Q: What does HSE03 give for monoclinic HfSn3O8 in No. 12?
A: The calculated band gap E_g is 3.12 eV.

Q: What does optB88-vdW give for monoclinic WMo2VSe8 in No. 6?
A: The calculated band gap E_g is 0.00 eV.

Q: What does GW (G0W0@PBEsol) give for IrNbS in Pmn21?
A: The calculated band gap E_g is 0.73 eV.

Task: estimate the PBE result for trigonal InGaAlP3 in No. 156.
Answer: calculated band gap E_g 0.71 eV

Q: What does PBEsol give for rhombohedral TiCr3Se6 in No. 146?
A: The calculated band gap E_g is 0.00 eV.

Task: estimate the HSEsol result for cubic ZrSiO4 in No. 216.
Answer: calculated band gap E_g 6.48 eV
As measured, ZrSiO4 (phase not stated) has a band gap of 6.5 eV.

Task: estimate the LDA result for rhombohedral ScInN2 in No. 166 (-1% isotropic strain within the (0001) plane).
Answer: calculated band gap E_g 1.67 eV

Q: What does PBEsol give for double perovskite LiSr2ReO6 in Fm-3m?
A: The calculated band gap E_g is 1.78 eV.

Task: estimate the r2SCAN result for orthorhombic TiMo in No. 65 (-1.6% uniaxial deformation along [010]).
Answer: calculated band gap E_g 0.00 eV

Task: estimate the GW (G0W0@PBE) result for NaLi3H4 in Pmmm (-0.75% biaxial strain in the (100) plane).
Answer: calculated band gap E_g 5.34 eV

Q: What does HSE06@PBE give for orthorhombic InS (+4.5% shear deformation between [100] and [001])?
A: The calculated band gap E_g is 1.49 eV.
Experiment gives unstrained InS (orthorhombic, Pnnm) a band gap of 1.9 eV.

Task: estimate the rSCAN result for tetragonal WVO4 in No. 119 (external pressure of 5 GPa).
Answer: calculated band gap E_g 0.00 eV

Q: What does PBEsol give for orthorhombic In2Ga2SeTe3 in No. 42 (+4.5% uniaxial deformation along [010])?
A: The calculated band gap E_g is 0.00 eV.

Q: What does PBEsol give for orthorhombic Si2CN4 in No. 41 (-1.2% isotropic strain within the (001) plane)?
A: The calculated band gap E_g is 4.33 eV.

Task: estimate the PBEsol result for tetragonal Mg2SnCdO4 in No. 107.
Answer: calculated band gap E_g 0.79 eV

Q: What does PBEsol give for cubic Ni2AuBi in No. 225?
A: The calculated band gap E_g is 0.00 eV.